diffusion of the interstitial B along the coincidence interface of C54 TiSi2(001) with Si-terminated 3C-SiC(111) (matched at 3:7 surface cells, rotated by 10.7°, SiC strained by 1.6% and 1%, with a the shortest axis and c the longest) was studied in r²SCAN (remark: this method missed its lab check; an idealized interface), where its energy of the defect at the boundary minus that of the same defect in bulk TiSi<sub>2</sub> equals -0.42 eV.